Calculated properties

hybrid DFT (HSE06) predicts that the point defect La$_\text{Zr}$ in t-ZrO$_{2}$ (with the pure elements as reservoirs) (remark: a hybrid suits this metal reservoir poorly; not checked against measurements) has a defect formation enthalpy with the Fermi energy at midgap of 1.61 eV, a favored charge state for the Fermi level at the gap center of -1 e and a formation energy (charge -1, Fermi level at VBM) of 4.48 eV.

hybrid DFT (HSE06) gives the point defect Si$_\text{i}$ in monoclinic HfO$_{2}$ (P2$_{1}$/c) (with the pure elements as reservoirs) (remark: a lower state may be missing; not checked against measurements) a defect formation enthalpy with the Fermi energy at midgap of 1.26 eV, a favored charge state for the Fermi level at the gap center of 4 e, a formation energy (charge +4, Fermi level at VBM) of -10.11 eV, a formation energy (charge +2, Fermi level at VBM) of -3.50 eV and a formation energy (charge 0, Fermi level at VBM) of 5.80 eV.

r²SCAN with HSE06 band edges predicts that the point defect Li$_\text{i}$ in anosovite-type Ta$_{3}$N$_{5}$ (with the pure elements as reservoirs) (remark: a lower state may be missing; not checked against measurements) has a defect formation enthalpy with the Fermi energy at midgap of -2.05 eV and a favored charge state for the Fermi level at the gap center of 1 e.

r²SCAN with HSE06 band edges predicts that the point defect Bi$_\text{Si}$ in β-Si$_{3}$N$_{4}$ (P6$_{3}$/m) (with the pure elements as reservoirs) (remark: not converged with the cell's size; not checked against measurements) has a defect formation enthalpy with the Fermi energy at midgap of 7.53 eV and a favored charge state for the Fermi level at the gap center of -1 e.

hybrid DFT (HSE06) predicts that the point defect C$_\text{i}$ in monoclinic As$_{2}$Se$_{3}$ (with the pure elements as reservoirs) (remark: a lower state may be missing; not checked against measurements) has a defect formation enthalpy with the Fermi energy at midgap of 3.15 eV, a favored charge state for the Fermi level at the gap center of 0.00 e, a formation energy (charge +2, Fermi level at VBM) of 2.27 eV, a formation energy (charge 0, Fermi level at VBM) of 3.15 eV, a formation energy (charge -1, Fermi level at VBM) of 4.37 eV and a formation energy (charge -2, Fermi level at VBM) of 5.80 eV.

hybrid DFT (HSE06) predicts that the point defect Zr$_\text{Mo}$ in 3R-MoS$_{2}$ (R3m) (with the pure elements as reservoirs) (remark: a hybrid suits this metal reservoir poorly; not checked against measurements) has a defect formation enthalpy with the Fermi energy at midgap of -1.31 eV, a favored charge state for the Fermi level at the gap center of -2 e, a formation energy (charge -1, Fermi level at VBM) of -0.52 eV and a formation energy (charge -2, Fermi level at VBM) of 0.03 eV.

rev-vdW-DF2 with HSE06 band edges gives the point defect Au$_\text{i}$ in 2H-WSe$_{2}$ (with the pure elements as reservoirs) (remark: a lower state may be missing; not checked against measurements) a defect formation enthalpy with the Fermi energy at midgap of 2.90 eV and a favored charge state for the Fermi level at the gap center of 1 e.

hybrid DFT (HSE06) gives the point defect Ag$_\text{i}$ in B-Ta$_{2}$O$_{5}$ (C2/c) (with the pure elements as reservoirs) (remark: a lower state may be missing; not checked against measurements) a defect formation enthalpy with the Fermi energy at midgap of 1.64 eV, a favored charge state for the Fermi level at the gap center of 1 e, a formation energy (charge +4, Fermi level at VBM) of -3.62 eV, a formation energy (charge +3, Fermi level at VBM) of -2.99 eV, a formation energy (charge +2, Fermi level at VBM) of -1.99 eV and a formation energy (charge +1, Fermi level at VBM) of -0.74 eV.

hybrid DFT (HSE06) gives the point defect Cl$_\text{N}$ in YAl$_{3}$N$_{4}$ (Cm) (an ordered alloy, on the 2a site with 4 Al neighbours at a mean 2.02 Å, with the pure elements as reservoirs) (remark: a lower state may be missing; not checked against measurements) a defect formation enthalpy with the Fermi energy at midgap of -0.80 eV, a favored charge state for the Fermi level at the gap center of 2 e and a formation energy (charge +2, Fermi level at VBM) of -4.54 eV.

r²SCAN+rVV10 with HSE06 band edges predicts that the point defect Ru$_\text{In}$ in zincblende InAs (with the pure elements as reservoirs) (remark: not checked against measurements) has a defect formation enthalpy with the Fermi energy at midgap of 1.96 eV and a favored charge state for the Fermi level at the gap center of 1 e.

rev-vdW-DF2 with HSE06 band edges gives interstitial W in GaAl7N8 (Cm) (an ordered alloy, with the pure elements as reservoirs) (remark: a lower state may be missing; not checked against measurements) a defect formation enthalpy with the Fermi energy at midgap of 10.28 eV and a favored charge state for the Fermi level at the gap center of 1 e.

r²SCAN+rVV10 with HSE06 band edges predicts that the point defect Cr$_\text{i}$ in zincblende InP (F$\bar{4}$3m) (with the pure elements as reservoirs) (remark: a lower state may be missing; not checked against measurements) has a defect formation enthalpy with the Fermi energy at midgap of 1.12 eV and a favored charge state for the Fermi level at the gap center of 1 e.